{"compound": "α-cristobalite SiO₂(101) terminated by 4.9 non-geminal single silanol groups per nm²", "system": "reaction O-WCl4* + H2S → O-WCl3(SH)* + HCl (co-reactant's ligand exchange; following O-H* + WCl5 → O-WCl4* + HCl; the grafted W is bonded to one O and one OH of the surface), surface cell area 1.63 nm²", "method": "r2SCAN+rVV10", "remark": "the saddle may be that of another motion", "ZPE correction to the activation barrier, relative to the adsorbed state [eV]": -0.06, "ZPE correction to the transition state energy, referenced to the separated reactants [eV]": 0.02}
{"compound": "β-Si3N4(0001) with 6.0 OH and 6.0 NH per nm²", "system": "etch step (*N)2SiF2 + HF(g) → (*N)SiF3 + *NH (HF breaking the Si-N back bond; once the site has reacted with 1 HF; the site also has a dative bond to *NH2), 1.50 nm² cell", "method": "r2SCAN+rVV10", "remark": "the saddle covers only part of the step; the surface is metastable, as it has a lower form", "zero-point energy correction to the barrier relative to the adsorbed reactant [eV]": -0.07, "zero-point energy correction to the TS energy with respect to the isolated reactants [eV]": 0.01}
{"compound": "dimerized Si₀.₅Ge₀.₅(100)-(2×1) with all dimer atoms singly capped by chlorine", "system": "etch step (*Ge)2SiCl2 + H(g) → (*Ge)SiHCl2 + *Ge• (H• breaking the Si-Ge back bond, from the Si side; once the site has reacted with 1 Cl2), site with one Si having initial d(Si–Cl) = 2.03, 2.09 Å and d(Si–Ge) = 2.37, 2.43 Å, breaking the 2.43 Å bond, cell area 1.22 nm²", "method": "r2SCAN+rVV10", "remark": "includes the strain of a crowded layer; one random arrangement of the alloy; the saddle may be that of another motion", "zero-point energy correction to the barrier relative to the adsorbed reactant [eV]": 0.01, "zero-point energy correction to the TS energy with respect to the isolated reactants [eV]": 0.04}
{"compound": "α-Al₂O₃(0001) bearing 15.3 bridging OH per nm² (hydroxylated)", "system": "reaction O-H* + (O)2WF4* → (O)3WF3* + HF (later ligand exchange; following O-H* + WF6 → O-WF5* + HF and then O-H* + O-WF5* → (O)2WF4* + HF; the grafted W is bonded to two O and one OH of the surface), 1.37 nm² surface cell", "method": "r2SCAN+rVV10", "zero-point correction to the activation barrier [eV]": -0.04, "zero-point correction to ΔE_rxn to the separated products [eV]": -0.13}
{"compound": "Cl-terminated Ge(100)-(2×1) (one Cl per dimer atom)", "system": "etch step (*Ge)2GeCl2 + HF(g) → (*Ge)GeCl2F + *GeH (HF breaking the Ge-Ge back bond; once the site has reacted with 1 Cl2), 1.28 nm² supercell", "method": "r2SCAN+rVV10", "remark": "includes the strain of a crowded layer", "zero-point energy correction to the barrier relative to the adsorbed reactant [eV]": -0.05, "zero-point energy correction to the TS energy with respect to the isolated reactants [eV]": 0.01, "vibrational zero-point correction to ΔE_ads of the unreacted molecule [eV]": 0.05, "zero-point energy difference, product minus isolated reactants [eV]": 0.01}
{"compound": "otherwise unpassivated GaN(101̄0) surface", "system": "reaction GeH4(g) + NH2* → NH(GeH3)* + H2(g) (exchange with a surface group; the two bonds swap partners) at a surface Ga atom, H on an adjacent N, 1.32 nm² surface cell", "method": "r2SCAN+rVV10", "zero-point contribution to the activation energy from an intermediate [eV]": -0.14, "ZPE correction to the transition state energy, referenced to the separated reactants [eV]": -0.04, "zero-point vibrational contribution to ΔE_ads in the pre-reaction state [eV]": 0.06, "difference in zero-point energy between the separated products and the separated reactants (products minus reactants) [eV]": -0.15}